Simulation summary

rearranged form of fluorinated β-Ga2O3(010), with terminal F and bridging F, after replacing 2.2 O per nm² by 2 F each, reaction O(surface) + 2 HF(g) → 2 F(surface) + H2O(g), 1.37 nm² cell by r2SCAN+rVV10 (remark: not checked against measurements; a rebuilt layer, which a real surface needn't reach) -> integral reaction energy at this coverage, averaged from zero coverage -1.02 eV, incremental reaction energy, averaged from 1.5 per nm² up to this coverage -0.91 eV